Simulation summary

Within HSE06+D3, rhombohedral S (external pressure of 4 GPa) is found to have a computed Eg (direct) of 2.973 eV.
Within GGA-PBEsol, CaGe2O5 in P-1 (+3% biaxial strain in the (010) plane, other dimensions held) is found to have a computed Eg (direct) of 2.148 eV.
Within evGW0@r2SCAN, BiS2 in C2/m, #12 (+0.8% uniaxial deformation along [001]) is found to have a computed Eg (direct) of 1.802 eV.
Within HSE, thortveitite-type In2Si2O7 (-0.8% uniaxial deformation along [001]) is found to have a computed Eg (direct) of 4.809 eV, a total energy per atom referenced to zero strain of 0.427 meV/atom and a uniaxial normal stress (compression negative) of -1.268 GPa.
CdAu2GeS4 in Pmn2_1, #31 was studied in WC, where its computed Eg (direct) equals 1.248 eV.
CdBa2H6 in I4/mmm, #139 was studied in TPSSh, where its computed Eg (direct) equals 3.436 eV.
Within HSE, Zr2SiGeO8 in I-4m2 is found to have a computed Eg (direct) of 6.793 eV.
Ga4AlP5 in I-4m2 (at 6 GPa) was studied in DD-r2SCANH, where its computed Eg (direct) equals 2.250 eV and its median ħω of optical transitions equals 5.700 eV.